Calculated properties

optB88-vdW//rev-vdW-DF2 predicts that dissociation of adsorbed SiH3Cl into SiH2Cl* and H* on Si-terminated MoSi2(112) (tetragonal phase) bearing 1.8 C6H6 per nm² (A = 1.65 nm²) (remark: not checked against measurements; an adsorbed state may be short-lived) has a reaction energy for separately adsorbed reactants and products of -0.70 eV. r2SCAN+rVV10//rev-vdW-DF2 predicts that the reaction H2* + Cl* → HCl* + H* on Al/Ru-terminated RuAl(110) (remark: not checked against measurements; the slab's lower magnetic state isn't used) has a reaction energy for separately adsorbed reactants and products of 1.19 eV. rev-vdW-DF2//r2SCAN+rVV10 predicts that the etch step Cl(g) → Cl (on the site's own Si), with the surface's P-Si and Si-Cl parted, and Si-Cl formed (the first reaction of Cl• near the Si-Si dimer bond of (*Si)2(*SiCl)SiCl; doped with P; P in place of a subsurface Si, two bonds from the site) on silicon (100)-(2×1) with a single chlorine on each dimer atom (cell area 1.18 nm²) (remark: not checked against measurements; without the halogen atom's spin-orbit coupling) has a ΔE from the separated reactants to the product of -3.15 eV. RPBE//rev-vdW-DF2 predicts that the reaction Al(N(CH3)2)(Me-amd)* → Al(N(CH3)2)* + Me-amd* on Al/Cu-terminated η2-CuAl(001) (axes b < c < a) (Me-amd: N,N'-dimethylacetamidinate) (remark: this method puts whole depositions too far uphill) has a reaction energy for separately adsorbed reactants and products of -0.32 eV. RPBE//r2SCAN+rVV10 predicts that the reaction Zn-O-H* + TiCl4 → Zn-O-TiCl3* + HCl (next cycle's ligand exchange; following O-H* + ZnMe2 → O-ZnMe* + CH4 and then O-ZnMe* + H2O → O-Zn(OH)* + CH4; the grafted Zn is bonded to one O and one OH of the surface) on α-cristobalite SiO2(101) slab with 4.9 single Si–OH groups per square nanometer of surface (simulation cell of area 1.63 nm²) (remark: not checked against measurements) has an energy of reaction ΔE_r at the most favourable site studied (reactants and products both separated) of -0.18 eV. rev-vdW-DF2//r2SCAN+rVV10 gives the etch step (*N)2SiF2 + HCl(g) → (*N)SiClF2 + *NH (HCl breaking the Si-N back bond; once the site has reacted with 1 HF) on β-Si3N4(10-10) slab capped with 4.5 NH2/nm² and 4.5 NH/nm² (in-plane cell area of 1.32 nm²) (remark: not checked against measurements; other bonds change too) a net energy change from non-interacting reactants to product at the preferred site among those tested of -0.56 eV. optB88-vdW//rev-vdW-DF2 predicts that *HCHO → *CH2 + *O on Mo(110) predosed with fluorine to 10.7 atoms nm⁻² (A = 1.12 nm²) (remark: not checked against measurements; the layer rearranges into a higher form than its reference, and a lower one may exist; the layer has a lower arrangement that the search missed) has a reaction energy for separately adsorbed reactants and products of -1.40 eV. PBE0-D3(BJ) on r2SCAN+rVV10 geometries gives the reaction Ta-N + NH3 → Ta-NH2 + H-N of one molecule with one Ta-N bond in Ta3N5 (amorphous) (at one representative 2.08 Å Ta–N bond, attacked Ta coordinated by 6 N, leaving N by 4 Ta at 99°, 103° and 110° to that bond) (remark: the same calculation in r2SCAN+rVV10 missed its lab check on reaction energies; a learned potential made the glass; other bonds change too; the search is unsure in glasses with a metal; the molecule splits at another bond first; the attacked bond doesn't fully break; the search may have missed a lower form) an energy of reaction from the separated gas molecule and glass, negative when energetically favored of 1.19 eV. r2SCAN on r2SCAN+rVV10 geometries predicts that the reaction Ge-Se + HF → Ge-F + H-Se of one molecule with one Ge-Se bond in GeSe (amorphous) (one site chosen for a low TS energy: bond length 2.37 Å, Ge under attack bound to 2 Se and 2 Ge, departing Se bound to 2 Ge, ∠Ge–Se–Ge = 113°) (remark: the same calculation in r2SCAN+rVV10 missed its lab check on reaction energies; a learned potential made the glass; the attacked bond doesn't fully break) has an energy of reaction from the separated gas molecule and glass, negative when energetically favored of 0.27 eV. RPBE//rev-vdW-DF2 predicts that adsorbed CH3Cl → adsorbed CH3 + adsorbed Cl on θ-CuAl2(101) with Al/Cu termination (remark: not checked against measurements) has a reaction energy for separately adsorbed reactants and products of -1.68 eV. HSE06-D3(BJ)//r2SCAN+rVV10 predicts that the ligand transfer F* + SiCl2(CH3)2 → Cl* + SiFCl(CH3)2, which hands Cl to a top Pb atom (originally bonded to 7 F) on β-PbF2(111) (1.35 nm² cell) (remark: not checked against measurements; may include a rearrangement of the surface) has a reaction energy from the separated reactants to the separated products of -0.63 eV. rev-vdW-DF2 predicts that the surface reaction Hf(NH3)I2_ads → HfI2_ads + NH3_ads at the Hf/N-terminated (100) surface of HfN (remark: this method puts whole depositions too far uphill) has a reaction energy for separately adsorbed reactants and products of -0.14 eV. r2SCAN+rVV10 predicts that the etch step (*N)(*O)2Si(OH) + H2O(g) → (*O)2Si(OH)2 + *NH (H2O breaking the Si-N back bond, with a neighbouring group of the surface as the proton's relay) on amorphous Si2N2O terminated with 1.7 NH2, 3.4 OH and 3.4 NH groups per nm² (Si center with bond distances of 1.62, 1.63 and 1.63 Å to O and 1.71 Å to N before reaction, 1.71 Å bond cleaved, 1.18 nm² simulation cell) (remark: not checked against measurements; its edge-sharing tetrahedra may be unusually reactive; one patch of a glass that a learned potential made; one site of one small amorphous model; the surface is metastable, as it has a lower form) has a reaction energy ΔE_r (product relative to isolated reactants) of -0.44 eV. rev-vdW-DF2 gives the elementary step CHCHCHCHCHCH* + * → CHCHCHCHCCH* + H* on W(110) (remark: not checked against measurements) a reaction energy for separately adsorbed reactants and products of -0.95 eV. PBE0-D3(BJ) on r2SCAN+rVV10 geometries predicts that the reaction Si-O + H2S → Si-SH + H-O of one molecule with one Si-O bond in B- and P-doped silica glass with B:P:Si = 3:2:14 (simulated as Si28B6P4O75) (lowest value found among bonds of this type) (remark: the same calculation in r2SCAN+rVV10 missed its lab check on reaction energies; the glass is a bond-switching model) has an energy of reaction from the separated gas molecule and glass, negative when energetically favored of 0.02 eV. optB88-vdW//rev-vdW-DF2 predicts that the reaction H2* → 2 H* on Al/Rh-terminated RhAl(110) precovered with 15.8 Al per nm² (A = 1.01 nm²) (remark: not checked against measurements; the surface itself rearranges) has a reaction energy for separately adsorbed reactants and products of -0.38 eV. RPBE//rev-vdW-DF2 predicts that the reaction Al(C2H5)(Cp)* → Al(Cp)* + C2H5* on Al-terminated Ni2Al3(10-11) (remark: this method puts whole depositions too far uphill; an adsorbate's ring lies on the surface, and has nearly left its metal) has a reaction energy for separately adsorbed reactants and products of -0.62 eV. rev-vdW-DF2 on r2SCAN+rVV10 geometries gives the reaction La-O + H2O → La-OH + H-O of one molecule with one La-O bond in La2O3 (amorphous) (lowest value found among bonds of this type) (remark: the same calculation in r2SCAN+rVV10 missed its lab check on reaction energies; a learned potential made the glass; the search is unsure in glasses with a metal; the attacked bond doesn't fully break) an energy of reaction from the separated gas molecule and glass, negative when energetically favored of -1.89 eV. RPBE//rev-vdW-DF2 predicts that the elementary step HCO* + * → CH* + O* on Ir(100) (remark: not checked against measurements) has a reaction energy for separately adsorbed reactants and products of -0.28 eV. rev-vdW-DF2 predicts that the reaction Ru(CH2CHCHCH2)(PhEt)* + O* → Ru(CH2CHCHCH)(PhEt)* + OH* on Ru(0001) (PhEt: ethylbenzene) (remark: this method puts whole depositions too far uphill; a bond is so stretched that an adsorbate may be little more than its pieces) has a reaction energy for separately adsorbed reactants and products of 0.01 eV. rev-vdW-DF2 on r2SCAN+rVV10 geometries gives the reaction Si-H + H2S → Si-SH + H2 of one molecule with one Si-H bond in silicon (amorphous, hydrogenated, 10 at.% H, cell formula H12Si108) (d(Si–H) = 1.5 Å, site selected for a low-lying TS, Si attacked (1 H + 3 Si), H leaving (bonded to 1 Si)) (remark: the same calculation in r2SCAN+rVV10 missed its lab check on reaction energies; a learned potential made the glass; some cells of the glass have a lower form) a ΔE_rxn (vs. free molecule + empty glass, by-product removed to the gas phase, negative = favourable) of -0.40 eV. PBE0-D3(BJ) on r2SCAN+rVV10 geometries predicts that the reaction Hf-N + H2 → Hf-H + H-N of one molecule with one Hf-N bond in Hf2Si2O5N2 (amorphous) (one 2.05-Å bond, selected as giving a low product energy, whose attacked Hf carries 3 N and 3 O and whose leaving N carries 1 Si and 2 Hf, set at 116° and 130° to the bond) (remark: the same calculation in r2SCAN+rVV10 missed its lab check on reaction energies; a learned potential made the glass; other bonds change too; the search is unsure in glasses with a metal; the attacked bond doesn't fully break) has an energy of reaction from the separated gas molecule and glass, negative when energetically favored of -0.71 eV. PBE0-D3(BJ) on r2SCAN+rVV10 geometries gives the reaction Se-Se + H2S → Se-SH + H-Se of one molecule with one Se-Se bond in GeSe2 (amorphous) (at one 2.36 Å bond picked as typical, with the attacked Se bonded to 1 Ge and 1 Se, and the leaving Se to 1 Se and 1 Ge at an angle of 101° to the bond) (remark: the same calculation in r2SCAN+rVV10 missed its lab check on reaction energies; a learned potential made the glass) an energy of reaction from the separated gas molecule and glass, negative when energetically favored of 0.11 eV. rev-vdW-DF2 predicts that Si3H8* → SiH3SiHSiH3* + H* on Co/Si-terminated CoSi(100) with 3.4 preadsorbed CH2CHCH2 per nm² (A = 1.17 nm²) (remark: not checked against measurements; the layer rearranges into a higher form than its reference, and a lower one may exist; it may split as it lands) has a reaction energy for separately adsorbed reactants and products of 0.14 eV.